Computed values

[DFT-r2SCAN] NaCu4S4 [P-3m1]: mean density of states in a window of roughly ±0.4 eV centred on E_F = 0.257 states/eV per atom
[DFT (LDA)] Ag₉Cu₃Sn₄ [Pm, #6], Va_Ag[0] defect (site 2 of 9), 32 atoms per supercell (remark: doubtful: the k-mesh, or the interpolation on it, may be too coarse): mean density of states in a window of roughly ±0.4 eV centred on E_F = 0.303 states/eV per atom
[DFT-r2SCAN] ZrV₃Mo₂N₆ [P3m1, #156]: lattice constant a = 2.842 angstrom, cell length c = 16.55 angstrom
[MACE-MPA-0 (machine-learned potential)] SrZnC2N4 [P21/m], neutral Sr vacancy, 32-atom cell, from the pure elements: defect formation energy = 6.12 eV
[MACE-MPA-0 (machine-learned potential)] 2H-NbSe₂, Cr_Nb defect, 1-in-8 replacement (remark: doubtful: it includes the strain energy of another functional's geometry): energy of substitution = 1.45 eV
[DFT (LDA)] Ge3C2 [Imm2], neutral C vacancy (site 2 of 2), 30-atom cell, Ge-rich (remark: doubtful: it includes the strain energy of another functional's geometry): defect formation energy = 2.52 eV
[DFT-HSE06] Ti₃NbMn₄ [Pmmm, #47], W_Ti defect (14-fold site), 1-in-12 replacement: energy of substitution = -0.85 eV
[DFT-r2SCAN] PtPd₁₄Cu [Amm2, #38]: mean density of states in a window of roughly ±0.4 eV centred on E_F = 1.586 states/eV per atom
[DFT-r2SCAN] Pd₅Te₂ [C2/m, #12], (100)-oriented surface, 12.4-Å-thick slab (remark: doubtful: the cells may differ in a second way, such as a distortion that only some of them made, so their differences needn't come from the stated change): mean density of states in a window of roughly ±0.2 eV centred on E_F = 0.626 states/eV per atom
[DFT-r2SCAN] LiNbO3-type ZnGeO₃: CBM effective mass = 0.25 m0
[DFT-r2SCAN] VMoTaO₆ [P4̄2₁m, #113], (100)-oriented surface, 4.8-Å-thick slab: net magnetization = 0.22 μB per atom
[DFT-r2SCAN] Ti₂Ag₃AuGa₂ [P4mm, #99]: V/N = 16.9 A^3/atom
[DFT-PBEsol] Ru₂Co₄NiPtAl₈ [I4/mmm, #139]: volumetric mass density = 7.682 g/cm3, average nearest-neighbor distance = 2.489 angstrom, lattice constant a = 8.157 angstrom, cell length c = 5.896 angstrom, mean nearest-neighbour (NN) distance of nickel for a coordination number of 8 = 2.516 angstrom, mean nearest-neighbour (NN) distance of platinum for a coordination number of 8 = 2.559 angstrom
[PBEsol+DMFT] Ba₂BiTaO₆ [C2/m, #12], Cr_Bi defect, 1-in-4 replacement: maximum dynamically screened moment of a d shell in the paramagnetic state = 2.960 μB, maximum short-time (τ = 0) d-shell moment = 3.089 μB
[DFT-PBEsol] K2LaYO4 [P2/m], Rb on the K site (site 2 of 2), 1/8 substitution: computed maximum bandgap in the neighbourhood of the Fermi energy = 3.455 eV, computed HOMO-LUMO gap = 3.455 eV
[DFT-r2SCAN] BaAuSbTe₃ [P2₁/m, #11]: lattice constant a = 9.275 angstrom, b-axis lattice constant = 4.510 angstrom, cell length c = 9.939 angstrom
[DFT-PBEsol] ScMn₃Ni₈ [P3m1, #156], Zn_Ni defect (site 1 of 4), 1-in-24 replacement: mean density of states in a window of roughly ±0.4 eV centred on E_F = 0.909 states/eV per atom, spin polarization near the Fermi level = -31.46 %, total spin moment per cell = 41.74 μB, largest on-site spin moment = 3.646 μB
[SevenNet-0+D3(BJ) (machine-learned potential)] Ti₃Ni₃PtBi₄ [Cm, #8]: polycrystalline transverse sound velocity = 1.613 km/s, θ_D^el = 199.9 K
[DFT (LDA)] PbSn₄S₅ [I4, #79]: computed minimum direct band gap = 0.468 eV
[DFT-r2SCAN] Zr₃Sb₄ [I4/mmm, #139], Hf_Zr defect (14-fold site), 1-in-15 replacement: lattice constant a = 3.853 angstrom, cell length c = 22.44 angstrom, average nearest-neighbor distance at the 14-coordinate dopant site = 3.385 angstrom, change in average atomic volume = -0.141 %
[MACE-MPA-0 (machine-learned potential)] Ta₄Mo₂RuCo [R3̄m, #166], Ti_Mo defect, 1-in-8 replacement: energy of substitution = 0.62 eV
[HISS] KAg₂PSe₄ [I4̄2m, #121], (100)-oriented surface, 6.8-Å-thick slab: ionization energy = 5.62 eV
[DFT-PBEsol] La₃Rh₂NiSn₃ [P6̄2m, #189], (101̄0)-oriented surface, 6.5-Å-thick slab: mean density of states in a window of roughly ±0.2 eV centred on E_F = 0.624 states/eV per atom
[DFT-PBEsol] Zr₄Ta₂C₅ [C2/m, #12]: mean density of states in a window of roughly ±0.4 eV centred on E_F = 0.291 states/eV per atom